Calculated properties

Q: What does PET-OMat-S (machine-learned potential) give for the (0001) surface plane of low quartz (SiO2) (film thickness 9.1 Å)?
A: The surface energy is 2.2 J/m2.
When SiO2 (quartz, P3121) is measured, the mean surface energy is 0.78 J/m² (powder).

Q: What does PET-OMat-S (machine-learned potential) give for SrRu2As2(100) (I4/mmm) (film thickness 4.2 Å)?
A: The surface energy is 1.3 J/m2.

Task: estimate the PW91 result for Mg2AsI(11-20) (R3m) (film thickness 11.2 Å) (remark: doubtful: it includes the strain energy of another functional's geometry).
Answer: surface energy 0.3 J/m2

Q: What does PBEsol give for Hf6CN5(100) (C2/m) (film thickness 6.8 Å)?
A: The surface energy is 1.6 J/m2.

Task: estimate the PET-MAD-S 1.6 (machine-learned potential) result for the (11-20) surface of Nb3VC2N2 (P-6m2) (7.3 Å film).
Answer: surface energy 2.0 J/m2

Task: estimate the r2SCAN result for tetragonal scheelite BiVO4(001) (I41/a) (film thickness 8.7 Å).
Answer: surface energy 0.5 J/m2

Q: What does PBE give for CrB-type MoB(001) (film thickness 6.1 Å) (remark: doubtful: it includes the strain energy of another functional's geometry)?
A: The surface energy is 3.4 J/m2.

Task: estimate the LDA result for ScInO3(0001) (R-3) (film thickness 19.1 Å) (remark: doubtful: it includes the strain energy of another functional's geometry).
Answer: surface energy 1.4 J/m2